crystal	theory	remark	result
CaFe2O4-type SrY₂O₄(100) covered by trigonal MgAl₂C₂(0001)	r2SCAN+rVV10 with HSE06 band edges	-	VBM of the film relative to the substrate 2.21 eV; CBM of the film relative to the substrate -0.56 eV
ZrO₂/largely disordered AlTl interface, with 7 O/nm² at the interface	r²SCAN	a learned potential made the glass; this method failed its lab check	effective workfunction Φ_eff 3.640 eV